Calculations on rhombohedral LiFe2IO6 in R3 with SevenNet-0 (machine-learned potential) (remark: without LO-TO splitting) yield a maximum zone-center phonon frequency (no LO-TO splitting) of 617 cm⁻¹. Calculations on β-ZrSi in Cmcm with r²SCAN (remark: without LO-TO splitting) yield a maximum zone-center phonon frequency (no LO-TO splitting) of 399 cm⁻¹. With rVV10, we obtain for rock-salt VC in Fm-3m (+3.38% shear strain between [110] and [001]) (remark: without LO-TO splitting) a maximum zone-center phonon frequency (no LO-TO splitting) of 516 cm⁻¹. Calculations on trigonal CaMg2Bi2 in P-3m1 (at 2 GPa) with PBEsol (remark: without LO-TO splitting) yield a maximum zone-center phonon frequency (no LO-TO splitting) of 244 cm⁻¹.